Simulation summary

r2SCAN meta-GGA predicts that Mg3Pd2Ag3 (P-62m) has a phonon-limited basal-plane resistivity at 300 K of 5.305 uOhm cm, a phonon-limited resistivity along the c axis at 300 K of 7.572 uOhm cm, an electron-phonon coupling parameter of 0.250 and a 300 K electron mean free path of 20.82 nm.

r2SCAN meta-GGA gives trigonal AuIn2Pd (P-3m1) a phonon-limited basal-plane resistivity at 300 K of 7.181 uOhm cm, a phonon-limited resistivity along the c axis at 300 K of 16.89 uOhm cm, an electron-phonon coupling parameter of 0.519 and a 300 K electron mean free path of 12.29 nm.

r2SCAN meta-GGA predicts that hexagonal AlC2Mo2Nb (P63/mmc) has a phonon-limited basal-plane resistivity at 300 K of 36.34 uOhm cm, a phonon-limited resistivity along the c axis at 300 K of 94.37 uOhm cm, an electron-phonon coupling parameter of 0.715 and a 300 K electron mean free path of 2.822 nm.

r2SCAN meta-GGA gives rhombohedral IrNi3Sc2 (R-3m) a phonon-limited basal-plane resistivity at 300 K of 30.79 uOhm cm, a phonon-limited resistivity along the c axis at 300 K of 32.65 uOhm cm, an electron-phonon coupling parameter of 0.393 and a 300 K electron mean free path of 4.051 nm.

r2SCAN meta-GGA gives tetragonal Rh2ScSi2 (I4/mmm) (on the lattice of ScCu2Si2) a phonon-limited basal-plane resistivity at 300 K of 17.25 uOhm cm, a phonon-limited resistivity along the c axis at 300 K of 7.402 uOhm cm, an electron-phonon coupling parameter of 0.241 and a 300 K electron mean free path of 12.71 nm.

DFT (PBEsol) gives tetragonal NbRu3 (I4/mmm) a phonon-limited basal-plane resistivity at 300 K of 16.46 uOhm cm, a phonon-limited resistivity along the c axis at 300 K of 14.39 uOhm cm, an electron-phonon coupling parameter of 0.715 and a 300 K electron mean free path of 4.110 nm.

r2SCAN meta-GGA predicts that tetragonal Pt2SrZr2 (I4/mmm) has a phonon-limited basal-plane resistivity at 300 K of 20.08 uOhm cm, a phonon-limited resistivity along the c axis at 300 K of 25.01 uOhm cm, an electron-phonon coupling parameter of 0.251 and a 300 K electron mean free path of 10.41 nm.

r2SCAN meta-GGA predicts that tetragonal AlAu2Mg (P4/mmm) has a phonon-limited basal-plane resistivity at 300 K of 9.335 uOhm cm, a phonon-limited resistivity along the c axis at 300 K of 12.10 uOhm cm, an electron-phonon coupling parameter of 0.563 and a 300 K electron mean free path of 11.38 nm.